Computed values

## cadmium mercury zinc telluride (Cd4HgZnTe6) (space group No. 156), uniaxial [0001] strain of +3%
HSE results
volume: 34.8 Å³/atom

## nickel aluminum silicide (Ni9Al2Si) (space group No. 123)
GGA-PBEsol results
volume: 10.7 Å³/atom

## Mn3Ga intermetallic (space group No. 194)
LDA results
volume: 10.9 Å³/atom

## CdZn3S2Te2 (space group R3m)
GGA-PBEsol results
volume: 24.7 Å³/atom